RuAl7 (No. 65) by PBEsol → density of states within about 0.2 eV of the Fermi energy 0.480 states/eV per atom
ruthenium sesquisilicide (No. 139) by r2SCAN+D3(BJ) → density of states within about 0.2 eV of the Fermi energy 0.400 states/eV per atom, near-E_F spin polarization -15.01 %, largest local spin magnetic moment μ_spin 0.580 μB
Ni2Bi (No. 227) by r2SCAN → density of states within about 0.2 eV of the Fermi energy 0.541 states/eV per atom, near-E_F spin polarization -24.78 %, largest local spin magnetic moment μ_spin 0.447 μB
Ba2Cu2MnO2Se2 (No. 139) by PBEsol+SOC → density of states within about 0.2 eV of the Fermi energy 0.347 states/eV per atom, largest local spin magnetic moment μ_spin 4.121 μB, largest magnitude of the atomic orbital moment μ_L 0.003 μB
MnRuNiAl (F-43m) by PBEsol → density of states within about 0.2 eV of the Fermi energy 0.665 states/eV per atom, Fermi velocity averaged over the Fermi surface 1.601 10⁵ m/s, near-E_F spin polarization 72.05 %, largest local spin magnetic moment μ_spin 3.108 μB
orthorhombic tungsten monoboride, +2.4% uniaxial strain along [010], other dimensions held by HISS → density of states within about 0.2 eV of the Fermi energy 0.324 states/eV per atom, Fermi velocity averaged over the Fermi surface 7.885 10⁵ m/s, E_strain 10.92 meV atom⁻¹, longitudinal stress in uniaxial tension (+) or compression (−) 13.55 GPa
L12 ZrRh3 (No. 221) by HSE06 → density of states within about 0.2 eV of the Fermi energy 0.561 states/eV per atom, Fermi velocity averaged over the Fermi surface 6.218 10⁵ m/s
NiGe3Se2Te2 (Cm) by LDA → density of states within about 0.2 eV of the Fermi energy 0.514 states/eV per atom
SnTaS3Se (No. 156) by rVV10 → density of states within about 0.2 eV of the Fermi energy 0.385 states/eV per atom
ScZrZn2 (No. 225) by revTPSS → density of states within about 0.2 eV of the Fermi energy 0.877 states/eV per atom, Fermi velocity averaged over the Fermi surface 2.668 10⁵ m/s
V3WSi2C2 (No. 156), on the lattice of V3WAl2C2 by r2SCAN → density of states within about 0.2 eV of the Fermi energy 0.798 states/eV per atom
HfNb2C (No. 65) by PBEsol → density of states within about 0.2 eV of the Fermi energy 0.535 states/eV per atom, Fermi velocity averaged over the Fermi surface 3.510 10⁵ m/s, direction-averaged Drude plasma frequency 3.978 eV, ρ × λ (directional average) 14.64 10⁻¹⁶ Ω m²
WNbS4 (No. 187) by GFN1-xTB (tight binding) → density of states within about 0.2 eV of the Fermi energy 0.742 states/eV per atom
Heusler MnFe2Si, +3.6% shear strain between [110] and [001] by HSE06 (remark: doubtful: the cells may be in different spin or electronic states, so their differences needn't come from the stated change) → density of states within about 0.2 eV of the Fermi energy 0.360 states/eV per atom, near-E_F spin polarization -29.09 %, largest local spin magnetic moment μ_spin 3.733 μB, E_strain -84.33 meV atom⁻¹, shear stress σ_s -4.061 GPa
IrPtCuGa (F-43m) by r2SCAN+rVV10+SOC → density of states within about 0.2 eV of the Fermi energy 0.352 states/eV per atom, Fermi velocity averaged over the Fermi surface 5.825 10⁵ m/s
TaWRe2P4 (No. 42) by PBEsol → density of states within about 0.2 eV of the Fermi energy 0.506 states/eV per atom, modulus of rigidity (Hill average) 96.37 GPa, VRH Young's modulus 256.2 GPa, ν_H 0.329, speed of sound (longitudinal, polycrystalline) 5.490 km s⁻¹, isotropic aggregate V_S 2.771 km s⁻¹
MoRu3Si4 (No. 146) by LDA → density of states within about 0.2 eV of the Fermi energy 0.611 states/eV per atom
B2 nickel monoaluminide, +2.25% shear strain between [001] and [110] by r2SCAN → density of states within about 0.2 eV of the Fermi energy 0.406 states/eV per atom, Fermi velocity averaged over the Fermi surface 7.120 10⁵ m/s, E_strain 2.646 meV atom⁻¹, shear stress σ_s 3.193 GPa
EuPdGe3 (I4mm), on the lattice of EuNiGe3 by PBEsol → density of states within about 0.2 eV of the Fermi energy 0.598 states/eV per atom, near-E_F spin polarization 46.36 %, largest local spin magnetic moment μ_spin 6.719 μB
Rh2CuGe (No. 225) by r2SCAN → density of states within about 0.2 eV of the Fermi energy 0.369 states/eV per atom, Fermi velocity averaged over the Fermi surface 5.489 10⁵ m/s, modulus of rigidity (Hill average) 78.49 GPa, VRH Young's modulus 211.1 GPa, elastic modulus C11 306.7 GPa, elastic modulus C12 186.5 GPa
Pd3Si2 (No. 166), +2.4% biaxial strain in the (0001) plane by r2SCAN → density of states within about 0.2 eV of the Fermi energy 0.471 states/eV per atom, mean in-plane stress σ_∥ (positive = tensile) 4.136 GPa
SrPtSb (No. 187) by PBEsol → density of states within about 0.2 eV of the Fermi energy 0.484 states/eV per atom, Fermi velocity averaged over the Fermi surface 6.175 10⁵ m/s, direction-averaged Drude plasma frequency 4.698 eV, ħω_p,ab 5.298 eV, free-carrier plasma energy in the c direction 3.175 eV, ρ × λ (directional average) 16.02 10⁻¹⁶ Ω m²
MoSi2-type Cr2Al, +1.6% biaxial strain in the (110) plane, other dimensions held by TM → density of states within about 0.2 eV of the Fermi energy 0.840 states/eV per atom, Fermi velocity averaged over the Fermi surface 2.785 10⁵ m/s, E_strain 9.023 meV atom⁻¹, mean in-plane stress σ_∥ (positive = tensile) 7.114 GPa
PdPt5Ag2 (No. 71) by WC → density of states within about 0.2 eV of the Fermi energy 0.969 states/eV per atom
ZrIrAl (No. 194) by PBEsol → density of states within about 0.2 eV of the Fermi energy 0.441 states/eV per atom, direction-averaged Drude plasma frequency 5.263 eV, ħω_p,ab 4.771 eV, free-carrier plasma energy in the c direction 6.129 eV, ρ × λ (directional average) 12.01 10⁻¹⁶ Ω m², bulk resistivity × MFP, basal plane 13.13 10⁻¹⁶ Ω m²
Fe2NiSn (No. 216) by HSE06 → density of states within about 0.2 eV of the Fermi energy 0.206 states/eV per atom, near-E_F spin polarization 14.64 %, largest local spin magnetic moment μ_spin 3.277 μB
CuAsTe (P-3m1) by HSE06 → density of states within about 0.2 eV of the Fermi energy 0.253 states/eV per atom
BaCa2Y (No. 123) by LDA → density of states within about 0.2 eV of the Fermi energy 1.417 states/eV per atom, Fermi velocity averaged over the Fermi surface 1.717 10⁵ m/s
Si (Cmcm) by LDA → density of states within about 0.2 eV of the Fermi energy 0.392 states/eV per atom, Fermi velocity averaged over the Fermi surface 14.51 10⁵ m/s
V2Pt3 (No. 139) by r2SCAN → density of states within about 0.2 eV of the Fermi energy 0.638 states/eV per atom, modulus of rigidity (Hill average) 127.8 GPa, VRH Young's modulus 329.1 GPa, elastic modulus C11 538.7 GPa, elastic modulus C12 87.60 GPa, elastic modulus C13 163.4 GPa
B2 IrAl, -2.25% uniaxial strain along [001] by PBEsol → density of states within about 0.2 eV of the Fermi energy 0.375 states/eV per atom, Fermi velocity averaged over the Fermi surface 3.101 10⁵ m/s, E_strain 6.484 meV atom⁻¹, longitudinal stress in uniaxial tension (+) or compression (−) -7.146 GPa
BaZnCd (No. 12), on the lattice of BaZnIn by PBEsol → density of states within about 0.2 eV of the Fermi energy 0.643 states/eV per atom, direction-averaged Drude plasma frequency 3.073 eV, ρ × λ (directional average) 25.94 10⁻¹⁶ Ω m²